Simulation summary

## 3-atom Mo cluster on bare hexagonal La2O3(0001), lowest-energy flat-lying configuration
r2SCAN+rVV10 results
shortest Mo-Mo distance within the cluster: 2.25 Å
shortest distance to a surface O atom: 2.11 Å
net Bader charge on the cluster: 0.30 e
net Hirshfeld spin moment on the cluster: 1.5 μB
adhesion energy against the free cluster frozen in this shape (positive if bound): 5.00 eV